| crystal | symmetry | method | formation energy per atom [eV atom⁻¹] | experiment |
|---|---|---|---|---|
| La6PtAg5 | Cmmm | r²SCAN | -0.4 | - |
| BaPdIn6 | P4/mmm | r²SCAN | -0.5 | - |
| In2BiTe | P4/mmm | r2SCAN+rVV10 | -0.2 | - |
| Sr2Pd3As3 | Immm | r²SCAN | -1.0 | - |
| Mn7F16 | P-1 | r2SCAN+U | -2.9 | - |
| SrSiTeO6 | P312 | HSE | -2.2 | - |
| Cs16TeF15 | Fm-3m | r²SCAN | -2.6 | - |
| two-layer pseudowollastonite (monocalcium silicate) | C2/c | r²SCAN | -3.3 | formation enthalpy -377.4 kcal/mol (α (pseudowollastonite), 298 K) |
| Mg3Ga | Pm-3m | r²SCAN | -0.1 | - |
| VO(PO4) | P4/nmm | r²SCAN | -2.4 | VO(PO4) (phase not stated): formation enthalpy -1658.5 kJ/mol (298 K) |
| 1T-Nb2CS2 | - | vdW-DF-cx | -1.0 | - |
| Mn3Pd7 | C2/m | revTPSS | -0.3 | - |
| Cd3BeS4 | Pmn21 | r2SCAN+rVV10 | -0.9 | - |
| Ba8CaSn7O16 | P1 | r2SCANh | -2.3 | - |
| K2P | R-3m | r2SCAN+rVV10 | -0.4 | - |
| Sc3Ru4Al | Pmmm | r²SCAN | -0.6 | - |